First-principles data

## ZrSSe/ZrS2 heterobilayer (top/bottom) in AbC/AcB stacking, upper layer S-Zr-Se bottom to top, sites lettered from the bottom, anions in capitals, strained to a common lattice
rev-vdW-DF2 results
remark: not checked against measurements; sensitive to the choice of valence shells
interlayer spacing between the facing atomic planes: 2.989 Å

## an antiparallel bilayer of H-WTe2 on GaS in AbbA BaB stacking, sites lettered from the bottom, anions in capitals, strained to a common lattice
r²SCAN+rVV10 results
remark: not checked against measurements
interlayer spacing between the facing atomic planes: 3.410 Å
electrostatic potential step (vacuum above minus below): -9.4 mV
interlayer shear mode of rigid layers: 14.8 cm-1
interlayer breathing mode of rigid layers: 26.5 cm-1
electron transfer from the lower layer to the upper: -0.34 ×10¹² cm⁻²

## van der Waals heterobilayer of ZnBr2 (CdI2 structure) on ZrSe2, antiparallel, in AbC AcB stacking, sites lettered from the bottom, anions in capitals, strained to a common lattice
rev-vdW-DF2 results
remark: not checked against measurements; sensitive to the choice of valence shells
interlayer spacing between the facing atomic planes: 3.131 Å

## bilayer of BiTeI (Te-Bi-I from the bottom) on BiTeI (I-Bi-Te from the bottom) in AcB CbA stacking, sites lettered from the bottom, anions in capitals
DFT (LDA) results
remark: not checked against measurements
interlayer spacing between the facing atomic planes: 3.047 Å
interlayer shear mode of rigid layers: 11.4 cm-1
interlayer breathing mode of rigid layers: 25.0 cm-1

## bilayer CdBr2 with parallel AbC AbC stacking, sites lettered from the bottom, anions in capitals
rev-vdW-DF2 results
remark: not checked against measurements; sensitive to the choice of valence shells
interlayer spacing between the facing atomic planes: 3.135 Å

## parallel bilayer of boron phosphide in Ab Bc stacking, sites lettered from the bottom, anions in capitals
r²SCAN+rVV10 results
interlayer spacing between the facing atomic planes: 3.740 Å
interlayer shear mode of rigid layers: 28.6 cm-1
interlayer breathing mode of rigid layers: 65.9 cm-1

## bilayer of H-WSTe (Te-W-S from the bottom) on H-WSTe (S-W-Te from the bottom) in AbA BaB stacking, sites lettered from the bottom, anions in capitals
optB86b-vdW results
remark: not checked against measurements; sensitive to the choice of valence shells
interlayer spacing between the facing atomic planes: 3.484 Å

## In2SeTe (GaSe structure) bilayer, AbbA BaaB, layers ordered Te-In-In-Se then Se-In-In-Te going up, sites lettered from the bottom, anions in capitals
DFT (LDA) results
remark: not checked against measurements
interlayer spacing between the facing atomic planes: 2.892 Å
interlayer shear mode of rigid layers: 12.7 cm-1
interlayer breathing mode of rigid layers: 24.4 cm-1

## bilayer of GaSe-type Ga2SSe (Se-Ga-Ga-S from the bottom) on HfS2 in AbC AccA stacking, sites lettered from the bottom, anions in capitals, strained to a common lattice
optB86b-vdW results
remark: not checked against measurements; sensitive to the choice of valence shells
interlayer spacing between the facing atomic planes: 3.098 Å

## a bilayer of α-In2Se3-type In2S3 (fourfold side down) on α-In2Se3-type In2S3 (fourfold side up) in AcBbA BcCaB stacking, under a vertical pressure of 8 GPa, sites lettered from the bottom, anions in capitals
rev-vdW-DF2 results
remark: not checked against measurements; a layer's own planes slip at some shifts, so it may keep its form only by symmetry
interlayer spacing between the facing atomic planes: 2.316 Å
electrostatic potential step (vacuum above minus below): 46.1 mV
interlayer shear mode of rigid layers: 33.8 cm-1
interlayer breathing mode of rigid layers: 55.6 cm-1
mean electrostatic potential at the upper layer's atoms minus the lower's: 55.0 mV

## 2L MoSSe (SMoSe–SeMoS, AbA BcB stacking), under a vertical pressure of 2 GPa, sites lettered from the bottom, anions in capitals
DFT (LDA) results
remark: not checked against measurements
interlayer spacing between the facing atomic planes: 2.903 Å
electrostatic potential step (vacuum above minus below): -75.4 mV
interlayer shear mode of rigid layers: 27.7 cm-1
interlayer breathing mode of rigid layers: 44.2 cm-1
splitting of the top two valence bands at K: 96 meV
mean electrostatic potential at the upper layer's atoms minus the lower's: -69.0 mV